With r²SCAN-L, we obtain for BeZrIrAl (P-42m) (remark: doubtful: it includes the strain energy of another functional's geometry) a ΔE_f of -0.52 eV atom⁻¹. With vdW-DF-C09, we obtain for HfPd8 (I4/mmm) a ΔE_f of -0.46 eV atom⁻¹. With r2SCAN, we obtain for Al2Sn2O7 (C2/c) a ΔE_f of -2.41 eV atom⁻¹. With PET-MAD-S 1.6+D3(BJ) (machine-learned potential), we obtain for C4H15B11Br6Si (P-1) a ΔE_f of -0.35 eV atom⁻¹. Calculations on TaCo (Pmma) with HSE06 yield a ΔE_f of 0.21 eV atom⁻¹. Calculations on Ca3Ag2Sn2As4 (P-3m1) with r²SCAN+rVV10 yield a ΔE_f of -0.70 eV atom⁻¹. Calculations on IrSn (Pm-3m) with PBEsol yield a ΔE_f of 0.07 eV atom⁻¹. Calculations on Ti3Al2Cu (P-3m1) with r2SCAN yield a ΔE_f of -0.26 eV atom⁻¹. Calculations on BaHfPb2O6 (P4mm) with WC (remark: doubtful: it includes the strain energy of another functional's geometry) yield a ΔE_f of -2.13 eV atom⁻¹. Calculations on AgAu2CuIn2 (P3m1) with PBEsol yield a ΔE_f of -0.03 eV atom⁻¹. Calculations on cobalt thiogallate (CoGa2S4) (P-3m1) with rVV10 yield a ΔE_f of -0.67 eV atom⁻¹. Calculations on LiNi5 (Cmmm) with PBEsol yield a ΔE_f of 0.04 eV atom⁻¹. With r2SCAN, we obtain for CuO2F (C2221) (remark: doubtful: it includes the strain energy of another functional's geometry) a ΔE_f of -0.72 eV atom⁻¹. With r²SCAN+rVV10, we obtain for RuCo2CuRh2Al6 (Pmm2) a ΔE_f of -0.73 eV atom⁻¹. With PET-OMat-S (machine-learned potential), we obtain for FeCo4In5 (P4/mmm) a ΔE_f of 0.17 eV atom⁻¹. With PBEsol, we obtain for TiPtS4 (P-3m1) (remark: doubtful: it includes the strain energy of another functional's geometry) a ΔE_f of -0.96 eV atom⁻¹. With PBEsol, we obtain for Ga5Al2N7 (Imm2) (Imm2 order with 43% unlike pairs) a ΔE_f of -0.87 eV atom⁻¹. With r2SCAN, we obtain for AuSnBi (Cm) (remark: doubtful: it includes the strain energy of another functional's geometry) a ΔE_f of 0.02 eV atom⁻¹. Calculations on ordered In0.5Al0.5Sb (P63mc) with r²SCAN+D3(BJ) yield a ΔE_f of 0.00 eV atom⁻¹. With TM, we obtain for MoWIr4Si2 (P4/mmm) (remark: doubtful: it includes the strain energy of another functional's geometry) a ΔE_f of -0.48 eV atom⁻¹. With PBEsol, we obtain for Au2Cr2O7 (C2/m) a ΔE_f of -1.12 eV atom⁻¹. Calculations on AuAg2S2 (C2/m) with HSE06 (remark: doubtful: it includes the strain energy of another functional's geometry) yield a ΔE_f of 0.00 eV atom⁻¹. Calculations on VWB2 (Amm2) with r2SCAN yield a ΔE_f of -0.69 eV atom⁻¹. With PET-OMat-S (machine-learned potential), we obtain for Na2ScSbSe4 (P2/m) a ΔE_f of -1.11 eV atom⁻¹. With r²SCAN+D3(BJ), we obtain for CsAg3F6 (Cmmm) (remark: doubtful: it includes the strain energy of another functional's geometry) a ΔE_f of -1.63 eV atom⁻¹. With r²SCAN+rVV10, we obtain for TaTi2W3Al2 (C2) (remark: doubtful: it includes the strain energy of another functional's geometry) a ΔE_f of -0.14 eV atom⁻¹. With r2SCAN, we obtain for Zn3Al2S5Se (R3) a ΔE_f of -1.08 eV atom⁻¹. With OFR2, we obtain for YSc2Ge4 (Immm) (remark: doubtful: it includes the strain energy of another functional's geometry) a ΔE_f of -0.73 eV atom⁻¹. With MACE-MPA-0 (machine-learned potential), we obtain for plutonium(III) oxysulfide (Pu2O2S) (P-3m1) a ΔE_f of -2.94 eV atom⁻¹. With PET-OMat-S (machine-learned potential), we obtain for V2Ir5Mn (Amm2) a ΔE_f of -0.46 eV atom⁻¹. Calculations on Ta3WAs4 (Cc) with MACE-MPA-0 (machine-learned potential) yield a ΔE_f of -0.35 eV atom⁻¹. Calculations on cadmium titanium oxide (CdTiO3) (I4/mcm) with PBEsol yield a ΔE_f of -2.29 eV atom⁻¹. Experiment gives CdTiO3 (phase not stated) a formation enthalpy of -1231 kJ/mol, or -2.5513 eV/atom (298 K).